Simulation summary

crystal  symmetry  case  method  four-phonon scattering rate normalized to the total rate for heat-carrying phonons at 300 K (BTE with MLP force constants) [%]  phonon mean-free-path at a normalised accumulated thermal conductivity of 0.5 at 300 K (Peierls–Boltzmann equation, ML interatomic potential) [nm]  κ$_{ph}$(300 K) along a from Boltzmann transport with a machine-learned force field [W m-1 K-1]  MLIP-BTE κ$_{l}$ ∥ b at 300 K [W m-1 K-1]  κ$_{L}$,c(300 K) from MLIP + phonon BTE [W m-1 K-1]
AuBiAs6P8  Pnma  temperature: 300  Boltzmann equation in PET-MAD, on a structure that the potential relaxed and DFT didn't  6  5.1  0.13  1.72  0.13